Simulation summary

Within r2SCAN, Ba2Ge2In (C2/m) is found to have an electric field gradient V_zz at In of -3.00 ×10²¹ V/m², an EFG asymmetry (In) of 0.84, an In quadrupolar coupling magnitude of 56.0 MHz and a highest In NQR frequency of 8.78 MHz.
Within r2SCAN, CeEuOS2 (P4/nmm) is found to have a n(Eu 4f) per atom summed over filled states of 6.6, a centre of gravity of the occupied Eu 4f states with respect to the Fermi energy of -0.48 eV, a n(O 2p) per atom summed over filled states of 4.6, a centre of gravity of the occupied O 2p states with respect to the Fermi energy of -4.21 eV, a n(S 3p) per atom summed over filled states of 4.6 and a centre of gravity of the occupied S 3p states with respect to the Fermi energy of -2.52 eV.
Within r2SCAN, LaGdS3 (Pnma) is found to have a formation energy of -2.4 eV per atom.
Br5LaSr (P21/m) was studied in r2SCAN+rVV10, where its m*_DOS (electrons) equals 6.6 m0, its effective density of states at the conduction band edge at 300 K equals 4.3e+20 cm^-3, its energy separation to the next conduction band equals 0.05 eV, its hole mass equals 3.4 m0, its density-of-states mass m_d* for holes equals 4.7 m0 and its effective density of states at the valence band edge at 300 K equals 2.5e+20 cm^-3.